Simulation summary

a-SiO$_{2}$ (4.1 OH/nm²), C atom (in C12H33HfN4; bonded to 3 H and C; C-C 1.53 Å; one of 3 alike) of reacted Hf(NEtMe)4 (turned into C12H33HfN4 (with H from the slab, on O)), surface concentration Γ = 0.69 nm⁻² by PBEsol ΔSCF on r2SCAN+rVV10 geometries (remark: its lab check passed, but had no case like this; one small patch, and a learned potential made the glass; the surface is metastable, as it has a lower form; other products may be lower) -> C 1s XPS peak position on a binding-energy scale zeroed at the adsorbate-free surface's vacuum level and calibrated with one measured line 289.55 eV